Calculated properties

the BaCr/a-ZrO2 interface was studied in r²SCAN (remark: a learned potential made the glass), where its Φm of the separated electrode equals 2.469 eV and its work of separation W_sep without relaxation equals 2.930 J m⁻².
PdSb on amorphous HfO2 was studied in r²SCAN (remark: a learned potential made the glass), where its Φm of the separated electrode equals 4.570 eV and its work of separation W_sep without relaxation equals 0.212 J m⁻².
Within r²SCAN, the crystalline Pd3Mo/a-Al2O3 interface (remark: a learned potential made the glass) is found to have a Φm of the separated electrode of 4.736 eV and a work of separation W_sep without relaxation of 1.478 J m⁻².
Within r²SCAN, crystalline V3AlN4 on amorphous HfO2 with 7 O/nm² between them (remark: a learned potential made the glass) is found to have a Φm of the separated electrode of 5.604 eV.
the BaPt/a-ZrO2 interface was studied in r²SCAN (remark: a learned potential made the glass), where its Φm of the separated electrode equals 2.294 eV and its work of separation W_sep without relaxation equals 1.873 J m⁻².
Within r²SCAN, crystalline NbTiN2 on amorphous Al2O3 (remark: a learned potential made the glass) is found to have a Φm of the separated electrode of 2.914 eV and a work of separation W_sep without relaxation of 1.318 J m⁻².
Within r²SCAN, the WSi3/a-ZrO2 interface (remark: a learned potential made the glass) is found to have a Φm of the separated electrode of 4.690 eV and a work of separation W_sep without relaxation of 1.877 J m⁻².
the crystalline MoOs/a-ZrO2 interface, interfacial oxygen 2 nm⁻² was studied in r²SCAN (remark: a learned potential made the glass), where its Φm of the separated electrode equals 4.962 eV and its work of separation W_sep without relaxation equals 2.814 J m⁻².